crystal & theory & ΦBn [eV] \\
\hline
Cu(001) on LiCl(001) (rock salt structure) & r2SCAN+rVV10 with HSE06 band edges & 3.70 \\